Simulation summary

When the (010) surface of Be2ZnTe3 (Cc) (6.1 Å film) is calculated with MACE-MPA-0 (machine-learned potential), the γ<sub>surf</sub> is 0.30 J m⁻².